Calculated properties

Within ωB97M-V/C-PCM//B3LYP-D4, the reaction of the HF2⁻ anion with GeH2(OH)–SiH3 (model compound for SiGe) that cleaves the Ge–Si linkage in water (3 extra explicit H2O, [etchant] = 1 M, direct route, no adduct) (remark: this method missed its lab check) is found to have a free energy of the pre-reaction complex with respect to the isolated reactants at 25 °C of 23.2 kJ mol⁻¹, a Gibbs free energy change from the isolated reactants to the first transition state, where the germanium–fluorine bond forms and the germanium–silicon bond breaks, at 25 °C of 144.5 kJ mol⁻¹, a free energy at 25 °C of the bond-cleaved intermediate with a new group on the centre, relative to the isolated reactants of 141.2 kJ mol⁻¹, a G(TS2, 2 H transfers) − G(separated reactants) at 25 °C of 144.6 kJ mol⁻¹ and a Gibbs free energy of the product complex relative to the separated reactants at 25 °C of -15.5 kJ mol⁻¹.
Within harmonic transition-state theory on r2SCAN+rVV10//rev-vdW-DF2, the reaction Rh(EtCp)(CO)2* + O* → Rh(cyclo[C(CHCH3)CHCHCHCH])(CO)2* + OH* on Rh(111) (remark: the same calculation in rev-vdW-DF2 missed its lab check on barriers; the barrier may be too low, as DFT didn't follow the whole path; the slab's lower magnetic state isn't used) is found to have a log10 of the forward rate constant in s⁻¹ at 200 °C, per site at unit coverages of 3.9, a log10 of the forward rate constant in s⁻¹ at 300 °C, per site at unit coverages of 5.5 and a log10 of the forward rate constant in s⁻¹ at 400 °C, per site at unit coverages of 6.6.
the asymmetric 40.5° grain boundary (5 -14 3)/(-5 -13 6) (Σ23) in CsCl-type IrAl was studied in PBEsol + spin-orbit coupling + Landauer transport (remark: the same calculation in r2SCAN missed its lab check on pure metals' clean boundaries; a form of nearly equal energy has another resistance; may not be converged), where its resistance-area product equals 8.01 fΩ m², its average electron reflection coefficient equals 71.2 % and its areal Landauer conductance equals 0.08884 ×10¹⁵ S/m².
gaseous CrO2(NEt2)2 was studied in PBE0-D3(BJ), where its electric dipole moment equals 4.10 D, its HOMO energy level equals -6.19 eV, its computed H-L gap equals 3.83 eV, its zero point energy equals 750.9 kJ mol⁻¹, its S°(298 K) equals 553 J/(mol K) and its ω of the strongest IR band (harmonic) equals 1045 cm^-1.
Within r2SCAN+rVV10, the reaction Si-O + HCl → Si-Cl + H-O of one molecule with one Si-O bond in amorphous phase of SiO2 (for one representative 1.62 Å Si–O bond, attacked Si coordinated by 4 O, leaving O by 2 Si, Si–O–Si angle 140°) (remark: a learned potential made the glass; the attacked bond doesn't fully break) is found to have a ΔZPE‡ relative to the separated gas molecule and glass host of 0.12 eV and a change in zero-point energy on reaction (from the free molecule and the empty glass) of 0.14 eV.
CH3C(CH3)O* + O* → CH3C(CH2)O* + OH* on Ru(0001) was studied in r2SCAN+rVV10//rev-vdW-DF2 (remark: not checked against measurements), where its reaction energy relative to isolated adsorbed species, without coadsorbate interactions equals 0.06 eV.
Within rev-vdW-DF2, Mo(CO)6* + O* → Mo(CO)5* + CO2* on Mo(111) (remark: this method puts whole depositions too far uphill) is found to have a reaction energy relative to isolated adsorbed species, without coadsorbate interactions of -0.49 eV.
wz-GaN:Ca,Ti with 16.7% Ca and 16.7% Ti as percentages of all cation sites (zero pressure, one Ga32Ca8Ti8N48 SQS) was studied in DFT (r2SCAN) (remark: not checked against measurements), where its kt² equals 3.5 %.
Within LC-ωPBE-D3(BJ)/SMD//B3LYP-D4, the aqueous cleavage of the Si-O bond of Si(CH3)(OH)2-OSiH3 (a cluster model of a low-k organosilicate) by HF with acetic acid (reactants plus 3 explicit H2O, preformed etchant complex conc. 1 M, associative mechanism) (remark: this method missed its lab check; in ωB97M-V/SMD it lies below a neighboring minimum, so is no barrier from that side) is found to have a Gibbs free energy of the second transition state (H transfer) relative to the separated reactants at 25 °C of 49.6 kJ mol⁻¹.
Within ωB97X-D3(BJ), gaseous Al(NEtMe)2 (name: bis(ethylmethylamido)aluminium) is found to have an Al–N distance (center to ligand) of 1.794 Å and a N–Al–N valence angle of 121 degrees.
Within ωB97M(2)//PBE0-D3(BJ), the gas-phase reaction Al(C2H5)Br2 → AlBr2 + C2H5 (remark: not checked against measurements) is found to have a molar reaction enthalpy at 298 K of 325.3 kJ mol⁻¹.
Within RPBE//rev-vdW-DF2, AlH(CH3)2(ads) → AlH(CH3)(ads) + CH3(ads) on θ-CuAl2(001) (Al termination, acetylacetonate precoverage 2.2 nm⁻²) (1.83 nm² cell, acac: acetylacetonate) (remark: the surface itself rearranges; the layer rearranges into a lower form than its reference; the layer has a lower arrangement that the search missed; counts from the reactant's rearranged layer; the top lies below the separated reactants or products) is found to have an E_a from the adsorbed reactant of 0.02 eV.